Task: estimate the r2SCAN result for Fr1 Hg1 Li1 Se2 [I-4m2].
Answer: hole mass (harmonic mean over directions) 0.443 m_e

Task: estimate the r2SCAN+rVV10+SOC result for Rh4 Sc4 Y5 [I4/m] (remark: doubtful: it includes the strain energy of another functional's geometry).
Answer: formation energy -0.62 eV per atom

Task: estimate the PBEsol result for a neutral zirconium-site vacancy (next to 3 C and 3 N) in C2 Hf3 N3 Zr2 [Cm] (supercell size: 30 atoms, reference: pure elements).
Answer: formation energy 5.69 eV

Task: estimate the HSE06 result for a neutral tellurium-site vacancy (next to 3 Ba and 3 La) in Ba4 La3 Te8 Y1 [R-3m] (supercell size: 32 atoms, reference: pure elements) (remark: doubtful: it includes the strain energy of another functional's geometry).
Answer: formation energy 4.44 eV

Task: estimate the r2SCAN+SOC result for a (101) slab of Ga1 Rh1 Sr1 [P4/nmm] (15.0 Å thick).
Answer: density of states within about 0.2 eV of the Fermi level 0.514 states/eV per atom

Task: estimate the HSE06 result for an arsenic atom occupying a sulfur lattice site (next to 4 Cd) in Cd1 S2 Zn1 [Pmm2] (substituted fraction x = 1/12).
Answer: theoretical widest gap near the Fermi level 1.496 eV and theoretical gap between filled and empty levels 0.000 eV

Task: estimate the HSE06 result for a neutral native nickel interstitial in Bi1 La1 Ni1 [F-43m] (simulation box of 24 atoms).
Answer: theoretical gap between filled and empty levels 0.061 eV

Q: What does PBEsol give for Co1 Pd5 [Cmmm]?
A: The lowest optical phonon at the zone centre (negative if imaginary) is 128.6 cm⁻¹.

Task: estimate the r2SCAN result for a slab cut parallel to the (11-20) plane of Pd1 Rh1 (around 10 angstroms thick, outermost palladium swapped out for platinum).
Answer: theoretical band gap 0.00 eV

Task: estimate the r2SCAN result for the (001) surface of FeSi2 [P4/mmm] (15.3 Å film).
Answer: surface energy 2.30 J/m²

Q: What does r2SCAN give for the (100) surface of Au2Ag3Zn6 [C2/m] (6.2 Å film)?
A: The mean distance to the nearest neighbour is 2.589 Å, the distance between the film's outermost nuclei is 4.509 Å and the shortest distance between two atoms is 2.538 Å.

Q: What does SevenNet-l3i5 (machine-learned potential) give for O3 Os1 Tl1 [R-3]?
A: The shear modulus (Hill average) is 12.87 GPa, the Young's modulus (Hill average) is 33.99 GPa, the elastic constant C11 is 108.9 GPa, the elastic constant C12 is 70.09 GPa, the elastic constant C13 is 13.32 GPa and the elastic constant C33 is 15.93 GPa.

Task: estimate the PBEsol result for a neutral lanthanum-site vacancy in Ga3 La1 [P6_3/mmc] (gallium-rich, 24 atoms/cell).
Answer: formation energy 1.59 eV

Task: estimate the HSE06 result for a (100) slab of Cr1 Li2 Na1 O4 [I-42m] (5.0 Å thick).
Answer: electron affinity 3.17 eV

Task: estimate the rMS-RPBEl result for Ca6 Cu1 Ga6 Pd1 Sn4 [P-62m].
Answer: theoretical band gap 0.00 eV

Task: estimate the PBEsol result for Al4 Co2 Pt1 Ru1 [I4/mmm] (remark: doubtful: the cell and its end members may not have kept one structure).
Answer: energy of mixing from PtCo3Al4 and PtRu3Al4 in the P4/mmm structure -7.606 meV/atom

Q: What does HISS give for a copper atom occupying a silver lattice site in Ag1 S2 Y1 [P2/m] (substituted fraction x = 1/8)?
A: The theoretical widest gap near the Fermi level is 3.158 eV and the theoretical gap between filled and empty levels is 3.158 eV.

Q: What does PBEsol give for Ag2 Al7 Mg3 [R-3m]?
A: The density of states within about 0.4 eV of the Fermi level is 0.344 states/eV per atom.

Q: What does OFR2 give for Co1 La2 O12 Sr2 Te2 [R-3]?
A: The largest spin moment on one atom is 2.603 μB.

Q: What does r2SCAN give for a fluorine atom occupying an oxygen lattice site (site 2 of 2) in kotoite-type Mn3B2O6 (substituted fraction x = 1/24) (remark: not the ground state)?
A: The net spin moment of the cell is 59 μB and the largest spin moment on one atom is 4.409 μB.

Q: What does HSE06 give for a neutral Al interstitial in LaAg2Al3 [P6/mmm] (36-atom cell, from the pure elements) (remark: doubtful: it includes the strain energy of another functional's geometry)?
A: The formation energy is 1.96 eV.

Q: What does r2SCAN give for a neutral oxygen-site vacancy (4-fold site) in Au1 O2 Sr1 [C2/m] (simulation box of 24 atoms)?
A: The largest shift of a host atom is 0.496 Å.

Q: What does r2SCAN give for the (110) surface of PtNiAl2 [Fm-3m] (4.2 Å film)?
A: The work function is 4.92 eV.

Task: estimate the HSE06 result for a neutral copper-site vacancy in Ca1 Cu2 Pt3 [P6/mmm] (supercell size: 36 atoms, reference: pure elements) (remark: doubtful: it includes the strain energy of another functional's geometry).
Answer: formation energy 1.05 eV